## α-cristobalite SiO2(101) with 4.9 Q³ silanols/nm², O atom (in C3H11HfO3Si; bonded to Si and Hf) of the adsorbed product of the step Hf-O-H* + SiMe3(NMe2) → Hf-O-SiMe3* + HNMe2 (earlier: HfCl4 binds at O-H and loses Cl as HCl, then H2O replaces the grafted group's Cl with OH, releasing HCl (three times)), at a coverage of 0.61/nm²
PBEsol ΔSCF on r2SCAN+rVV10 geometries results
remark: its lab check passed, but had no case like this; the product may have lower forms
O 1s binding energy (referenced to the vacuum level of the adsorbate-free surface, calibrated to one measured line): 536.63 eV
ΔE_B(O 1s) relative to the substrate line: -1.31 eV

## surface-fluorinated (-111)-oriented monoclinic HfO2 (fluorine areal density 18.3 nm⁻²), O atom (bonded to Ru, and to Hf of the surface) of intact adsorbed RuO4, at a coverage of 0.76/nm²
r2SCAN ΔSCF on r2SCAN+rVV10 geometries results
remark: its lab check passed, but had no case like this; the surface is metastable, as it has a lower form; a bond of the surface opens; less sure, as electrons probably drifted into a level that the hole pulls down
O 1s binding energy (referenced to the vacuum level of the adsorbate-free surface, calibrated to one measured line): 539.09 eV
ΔE_B(O 1s) relative to the substrate line: 1.25 eV
final-state contribution to the O 1s core-level shift relative to the substrate peak: -0.16 eV

## pristine am-Al2O3 surface, surface O atom (bonded to 2 Al; 0.9 Å below the surface's top heavy atom)
HSE06 ΔSCF on r2SCAN+rVV10 geometries results
remark: one small patch, and a learned potential made the glass
O 1s core-electron binding energy (CEBE) relative to vacuum after calibration to a single measured line: 536.91 eV
ΔE_B(O 1s) relative to the substrate line: 0.09 eV